First-principles data

compound; symmetry; case; functional; remark; result
isolated neutral He–Li diatomic system; -; lowest electronic state found, relative to the separate atoms; scalar-relativistic r2SCAN; not checked against measurements; "energy relative to the separated atoms at R = 1.2 Å 1.470 eV; energy relative to the separated atoms at R = 1.3 Å 1.008 eV; energy relative to the separated atoms at R = 1.4 Å 0.724 eV; energy relative to the separated atoms at R = 1.5 Å 0.548 eV; energy relative to the separated atoms at R = 1.6 Å 0.437 eV; energy relative to the separated atoms at R = 1.8 Å 0.312 eV"
a shorted capacitor of polar (Pca21) Hf0.5Zr0.5O2 (001) between W(110) electrodes; -; 8 cation planes thick, ordered alloy, bcc W strained to fit the film, abrupt single-domain model, polarization counted from cubic fluorite, with W in place of all the outermost cations and 1 O added for each outermost cation at its top interface, at the bottom electrode; r2SCAN+rVV10; "this method missed its lab check; includes any change in the interface's bonding"; "n-type Schottky barrier for P away from the electrode relative to P toward it -0.45 eV; electron barrier change ΔΦn upon switching, scaled to the thick-film limit (polarization away from the electrode minus toward it) -0.47 eV; effective electrode screening length (λ_eff) -0.038 Å"
dissociative electron capture by gaseous TiCl₃(O₂CH) to form the TiCl₃⁻ anion and neutral O₂CH; -; -; r2SCAN-D4//ωB97X-D3(BJ); not checked against measurements; thermodynamic threshold energy at 0 K 2.19 eV
hafnium oxide; #29; In replacing Hf (In_{Hf}); hybrid DFT (HSE06); "the host's gap may be too narrow; not checked against measurements"; "transition level (−/+) above Ev 0.82 eV; transition level (−/+) below Ec 5.25 eV"
clean Mo(110); -; "surface Mo atom (bonded to H and 10 Mo, and to C of the adsorbate; level with the adsorbate-free surface's top heavy atom; one of 4 alike) beside intact adsorbed HfCp2Me2, coverage 0.89 per nm²"; r2SCAN on r2SCAN+rVV10 geometries; "partly dissociated, with a bond stretched by over 18%; at best metastable, as a reacted form is lower"; "net Bader charge of the molybdenum atom in the ground state 0.09 e; net Bader charge of the core-ionized molybdenum atom, core-hole charge included -0.35 e; range (max − min) of Mo 3d5/2 shifts over like atoms in the initial-state approximation 0.09 eV"
amorphous In-Ga-Zn oxide (In:Ga:Zn = 4:2:3); -; In atom (bonded to 5 O at 2.06 to 2.24 Å), defect-free, quenched sample 2; LAK on r2SCAN geometries; "such values missed their lab check, which had only other elements; a learned potential made the glass"; ¹¹⁵In quadrupolar coupling constant C_Q 238 MHz
amorphous InGaZnO4 of low density (4.75 g/cm³); -; "Ga atom (bonded to 5 O; to 4 O without the defect; 2.87 Å from the defect) at interstitial H (charge -1; as a hydroxyl; nearest metals Zn at 2.3 Å, In at 2.6 Å, In at 2.7 Å, In at 2.8 Å and Ga at 2.9 Å)"; LAK on r2SCAN geometries; "such values missed their lab check; a learned potential made the glass; metals trap two of the electrons, and in HSE06 such forms are almost never as stable as charge +1; includes a lasting rearrangement of the glass"; ⁷¹Ga quadrupolar coupling constant C_Q 16.1 MHz
hafnium; #194; (0001) intrinsic stacking fault with ...ABABCACA... stacking, under 2% tensile biaxial strain in the plane; PBEsol on r2SCAN geometries; not checked against measurements; planar fault energy 346 mJ/m²